Calculated properties

Calculations on Cd1 Mn1 Te2 (Cm) (+1.5% shear, axes [100] and [010]) with SevenNet-0+D3(BJ) (machine-learned potential) yield a ΔE vs. the undeformed cell of 0.095 meV/atom and a τ_shear of 0.075 GPa. With CHGNet 0.3.0 (machine-learned potential), we obtain for Ga2AlP2Sb (Imm2) (-2.25% biaxial strain in the (001) plane, other dimensions held) a ΔE vs. the undeformed cell of 11.66 meV/atom and an average in-plane stress (tensile positive) of -3.703 GPa. With DFT (LDA), we obtain for SnCSi6 (P-42m) (+2.25% uniaxial strain along [001], other dimensions held) a ΔE vs. the undeformed cell of 4.226 meV/atom and a uniaxial stress (tension positive) of 3.238 GPa. Calculations on Ta1 V2 W3 (Cmmm) (under uniaxial strain of -1.5% in the [100] direction) with PET-OMat-S (machine-learned potential) yield a ΔE vs. the undeformed cell of 2.630 meV/atom and a uniaxial stress (tension positive) of -3.626 GPa. With MACE-MPA-0 (machine-learned potential), we obtain for Ge1 Mg2 O2 S2 (Cm) (+2.4% biaxial strain in (001), no Poisson relaxation) a ΔE vs. the undeformed cell of 7.332 meV/atom and an average in-plane stress (tensile positive) of 2.929 GPa. Calculations on β-bismuth monoiodide (under biaxial strain of +1% in the (100) plane) with rev-vdW-DF2 yield a ΔE vs. the undeformed cell of 0.757 meV/atom and an average in-plane stress (tensile positive) of 0.306 GPa. Calculations on Cd1 Hg1 Se2 (R3m) (under biaxial strain of -1% in the (0001) plane) with PBE+D3(BJ) yield a ΔE vs. the undeformed cell of 1.543 meV/atom and an average in-plane stress (tensile positive) of -0.790 GPa. With DFT-PBE, we obtain for Al2 Ga3 Sb5 (R3m) (under biaxial strain of +3% in the (0001) plane) a ΔE vs. the undeformed cell of 16.32 meV/atom and an average in-plane stress (tensile positive) of 2.810 GPa.